Simulation summary

KHS (R3m), (112̄0) face, 4.9-Å-thick slab by mBEEF → ionization energy 5.42 eV
Th₂S₂SeH₂ (R3̄m), 2D sheet, 2 monolayers by HSE06+D3(BJ) → ionization energy 7.80 eV
ordered As₂S₁.₅Te₁.₅, Se-on-Te substitution (6-fold site) in a sheet, 1/6 substitution by PBEsol (remark: doubtful) → ionization energy 5.91 eV
MnTeMoO₆, N-on-O substitution (3-fold site) in a sheet, 1/24 substitution by r2SCAN (remark: not the ground state; doubtful) → ionization energy 6.37 eV
Cs₄TeHI (I4mm), (100) face, 8.5-Å-thick slab by PBEsol → ionization energy 2.61 eV
AuRb₃I₂ (I4/mmm), (100) face, 10.2-Å-thick slab by r2SCAN → ionization energy 5.02 eV
YbBr₂ (Pnnm), (010) face, 16.9-Å-thick slab by TASK (remark: 4f levels left out) → ionization energy 7.96 eV
ordered Cd₀.₅Hg₀.₅S (I4̄2d), (110) face, 4.1-Å-thick slab by PBEsol → ionization energy 5.71 eV
Bi₂MnMgS₄Cl₂ (C2/m), (010) face, 7.7-Å-thick slab by PBEsol (remark: not the ground state) → ionization energy 5.04 eV
YHOS (P21/m), (010) surface, 7.7 Å film by PBEsol → ionization energy 5.10 eV
CuNbO3 (P-1), (010) surface, 4.5 Å film by r²SCAN+D3(BJ)-ATM → ionization energy 5.58 eV
CdNaAs (Pnma), (010) face, 8.9-Å-thick slab by WC → ionization energy 3.71 eV
Cs2Cu2SSe (Amm2), (010) surface, 10.7 Å film by HSE12s → ionization energy 3.17 eV
Al₃InN₂As₂ (P3m1), (112̄0) face, 7.3-Å-thick slab by HSE06 → ionization energy 5.38 eV
Ga2SeTe2 (Cc), (010) surface, 10.5 Å film by LDA → ionization energy 5.32 eV
chalcopyrite SnCdSb₂, (110) face, 4.6-Å-thick slab by PBEsol → ionization energy 4.96 eV